Crystal  Symmetry  System  Functional  Remark  Calculated VBM–CBM gap [eV]  experiment
NaAgS  Pnma  -  GGA-PBE  doubtful: the gap is so narrow that the bands may be crossed or inverted  0.08  -
Rb2CuSbBr6  P-3m1  lattice fixed to that of Rb2CuSbCl6  PBE+D4  -  1.07  -
B3 zinc oxide  -  -1.5% biaxial strain parallel to (111), zero out-of-plane strain  GW (G0W0@PBE)  -  1.77  unstrained ZnO (zinc blende, F-43m): band gap = 3.27 eV
TeSO6  R-3  P = 4.5 GPa  HSE06@PBE  -  3.00  -